DFT results

Zn(10-10) grown on CaS(100) was studied in r2SCAN+rVV10, where its minimum interfacial distance equals 2.43 Å and its interface dipole potential equals 1.53 eV.

Within r2SCAN, Al5TiO9 [P-1] is found to have a formation enthalpy of -3.3 eV/atom.